Simulation summary

With DFT-PBEsol, we obtain for a film, in (100) orientation, of BaPt₄Si₄ (about 13 Å thick (on the ordered crystal's own axes), with Pd for the outermost Pt) a DOS near E_F (about ±0.2 eV) of 0.339 states/eV per atom.
With DFT-PBEsol, we obtain for a film, in (010) orientation, of Ba₅ZnIn₂ (about 7 Å thick (on the ordered crystal's own axes), with La for the outermost Ba) a DOS near E_F (about ±0.2 eV) of 1.403 states/eV per atom.
Calculations on the (101̄0) face of Mg₂Ag₃In (P3̄m1) (16.2 Å film) with DFT (r2SCAN) yield a DOS near E_F (about ±0.2 eV) of 0.292 states/eV per atom.
With r2SCAN+SOC, we obtain for the (112̄0) face of WMo₂Ru₃ (P6̄m2) (8.2 Å film) a DOS near E_F (about ±0.2 eV) of 0.871 states/eV per atom.
Calculations on the (110) face of Rh₃PtAl₄ (P4/mmm) (10.4 Å film) with DFT (r2SCAN) yield a DOS near E_F (about ±0.2 eV) of 0.357 states/eV per atom.
With hybrid DFT (HSE06), we obtain for the (110) face of CaZn₂Al₂ (P4/nmm) (6.2 Å film) (remark: doubtful) a DOS near E_F (about ±0.2 eV) of 0.431 states/eV per atom.
With DFT-PBEsol, we obtain for the (112̄0) face of AuSnBi (P3m1) (4.2 Å film) a DOS near E_F (about ±0.2 eV) of 0.672 states/eV per atom.
With DFT-PBEsol, we obtain for the (110) face of MgPd₂Cu (Fm3̄m) (4.3 Å film) a DOS near E_F (about ±0.2 eV) of 0.294 states/eV per atom.
With hybrid DFT (HSE06), we obtain for the (010) face of TiTaMo₄ (Cmmm) (19.1 Å film) a DOS near E_F (about ±0.2 eV) of 0.815 states/eV per atom.
Calculations on the (100) face of CaPdAgSi₂ (I4̄m2) (4.2 Å film) with r2SCAN+D3(BJ) (remark: doubtful) yield a DOS near E_F (about ±0.2 eV) of 0.396 states/eV per atom.
Calculations on the (101̄1) face of ZrTa₂Ir₂Ga₂ (R3̄m) (11.1 Å film) with OFR2 yield a DOS near E_F (about ±0.2 eV) of 0.740 states/eV per atom.
Calculations on Ca₄AuSnN₂ (Amm2) with optB88-vdW yield a DOS near E_F (about ±0.2 eV) of 0.257 states/eV per atom.
With DFT-PBEsol, we obtain for the (110) face of MgZrZn₂ (Fm3̄m) (6.9 Å film) a DOS near E_F (about ±0.2 eV) of 0.607 states/eV per atom.
With hybrid DFT (HSE06), we obtain for a (100) film of Au3CuIn (about 8 Å thick (on the ordered crystal's own axes), with Ag for the outermost In) (remark: doubtful) a DOS near E_F (about ±0.2 eV) of 0.269 states/eV per atom.
With HISS, we obtain for TaWMo₂ (Imm2) a DOS near E_F (about ±0.2 eV) of 0.319 states/eV per atom and a mean Fermi velocity ⟨v_F⟩ of 8.547 10⁵ m/s.
Calculations on the (101̄0) face of Sc₄PdCu₂Ga (R3̄m) (5.3 Å film) with DFT (r2SCAN) yield a DOS near E_F (about ±0.2 eV) of 0.866 states/eV per atom.
Calculations on the (11-20) surface of PtNi2Si3 (R3m) (7.4 Å film) with DFT (r2SCAN) yield a DOS near E_F (about ±0.2 eV) of 0.379 states/eV per atom.
With vdW-DF-C09, we obtain for a sheet of Mo2ReS5Te (Cm) (1 layer) a DOS near E_F (about ±0.2 eV) of 0.441 states/eV per atom.
Calculations on the (001) face of TaVSi (Pnma) (7.8 Å film) with SCAN+rVV10 yield a DOS near E_F (about ±0.2 eV) of 0.657 states/eV per atom.
Calculations on the (101̄0) face of Mn₅Ir (P6̄2m) (7.6 Å film) with HISS yield a DOS near E_F (about ±0.2 eV) of 0.532 states/eV per atom.
With DFT (r2SCAN), we obtain for a film, in (110) orientation, of Sc₂PtSn (about 9 Å thick (on the ordered crystal's own axes), with Y for the outermost Sc) a DOS near E_F (about ±0.2 eV) of 0.297 states/eV per atom.
Calculations on the (0001) face of IrZn₂Ge (P6₃/mmc) (4.1 Å film) with WC yield a DOS near E_F (about ±0.2 eV) of 0.239 states/eV per atom.
With DFT-PBEsol, we obtain for the (001) surface of NbCoAl (Pnma) (10.9 Å film) a DOS near E_F (about ±0.2 eV) of 0.771 states/eV per atom.
Calculations on Hf2Co2In (P4/mbm) with HSEsol yield a DOS near E_F (about ±0.2 eV) of 0.415 states/eV per atom.
With DFT (r2SCAN), we obtain for the (100) face of LaRu₂Ge₂ (I4/mmm) (6.4 Å film) a DOS near E_F (about ±0.2 eV) of 0.725 states/eV per atom.
Calculations on the (100) face of HfWSi (Pnma) (6.9 Å film) with DFT-PBEsol yield a DOS near E_F (about ±0.2 eV) of 0.774 states/eV per atom.
With WC, we obtain for the (110) face of Zr₂ZnIn (Pmmm) (7.4 Å film) a DOS near E_F (about ±0.2 eV) of 1.220 states/eV per atom.
Calculations on the (110) face of Ti₇Nb₃ (C2/m) (13.0 Å film) with HSEsol yield a DOS near E_F (about ±0.2 eV) of 0.953 states/eV per atom.
With DFT (LDA), we obtain for Ti₃MoPt (Cmcm) a DOS near E_F (about ±0.2 eV) of 0.728 states/eV per atom.
Calculations on the (0001) face of Sr₂PtSn₆ (P3̄m1) (12.0 Å film) with DFT-PBEsol (remark: doubtful: the cells may differ in a second way, such as a distortion that only some of them made, so their differences needn't come from the stated change) yield a DOS near E_F (about ±0.2 eV) of 0.588 states/eV per atom.
Calculations on MnAl (P4/mmm) with DFT-PBEsol yield a DOS near E_F (about ±0.2 eV) of 0.540 states/eV per atom, a mean Fermi velocity ⟨v_F⟩ of 4.674 10⁵ m/s, a spin polarization P close to the Fermi level of -39.12 % and a largest on-site spin moment of 2.295 μB. As measured, MnAl (τ, P4/mmm) has an ordered moment of 1.94 μB (for Mn).
Calculations on the (101̄0) face of Pt₃GeBi₅ (P31m) (17.1 Å film) with DFT (r2SCAN) (remark: doubtful) yield a DOS near E_F (about ±0.2 eV) of 0.376 states/eV per atom.